{"formula": "Sc3Ti2Ta2AlB8C2", "sg": "P-6m2", "xc": "r²SCAN+rVV10", "shear modulus [GPa]": 198, "Young's modulus of elasticity [GPa]": 455}
{"formula": "PZT 25/75", "sg": "I4mm", "xc": "r2SCAN meta-GGA", "shear modulus [GPa]": 43, "Young's modulus of elasticity [GPa]": 110}
{"formula": "rock-salt HfC", "sg": "Fm-3m", "xc": "r2SCAN meta-GGA", "shear modulus [GPa]": 195, "Young's modulus of elasticity [GPa]": 463, "observed": "shear modulus 186 GPa (average shear modulus), Young's modulus 421 GPa (298 K)"}
{"formula": "niobium monosulfide", "sg": "P-6m2", "xc": "r2SCAN meta-GGA", "shear modulus [GPa]": 106, "Young's modulus of elasticity [GPa]": 269}
{"formula": "Ta8CoSi3", "sg": "Cmme", "xc": "r2SCAN meta-GGA", "shear modulus [GPa]": 122, "Young's modulus of elasticity [GPa]": 311}
{"formula": "DyAl3", "sg": "P63/mmc", "xc": "r2SCAN meta-GGA", "shear modulus [GPa]": 67, "Young's modulus of elasticity [GPa]": 157}
{"formula": "SrNiTeO6", "sg": "P312", "xc": "r²SCAN+rVV10", "shear modulus [GPa]": 56, "Young's modulus of elasticity [GPa]": 144}
{"formula": "YTa2N4", "sg": "Cmcm", "xc": "r2SCAN meta-GGA", "shear modulus [GPa]": 165, "Young's modulus of elasticity [GPa]": 410}
{"formula": "Ta4Ga2N", "sg": "P4/mmm", "xc": "r2SCAN meta-GGA", "shear modulus [GPa]": 66, "Young's modulus of elasticity [GPa]": 179}
{"formula": "ζ-Ta4C3", "sg": "R-3m", "xc": "r2SCAN meta-GGA", "shear modulus [GPa]": 189, "Young's modulus of elasticity [GPa]": 469}
{"formula": "L12 trinickel aluminide", "xc": "r2SCAN meta-GGA", "shear modulus [GPa]": 102, "Young's modulus of elasticity [GPa]": 261, "observed": "shear modulus 77 GPa (γ', polycrystalline average), Young's modulus 203.1 GPa (polycrystal, 298 K)"}
{"formula": "Hf6NiGaSb", "sg": "P-6", "xc": "r2SCAN meta-GGA", "shear modulus [GPa]": 79, "Young's modulus of elasticity [GPa]": 197}
{"formula": "HgCdS2", "sg": "I-42d", "xc": "r²SCAN+rVV10", "shear modulus [GPa]": 15, "Young's modulus of elasticity [GPa]": 41}
{"formula": "Sc3CuO", "sg": "Pm-3m", "xc": "r2SCAN meta-GGA", "shear modulus [GPa]": 74, "Young's modulus of elasticity [GPa]": 182}
{"formula": "CuMg2AlS4", "sg": "Pmn21", "xc": "r2SCAN meta-GGA", "shear modulus [GPa]": 26, "Young's modulus of elasticity [GPa]": 69}
{"formula": "ScNiAl", "sg": "Cmcm", "xc": "r2SCAN meta-GGA", "shear modulus [GPa]": 68, "Young's modulus of elasticity [GPa]": 172}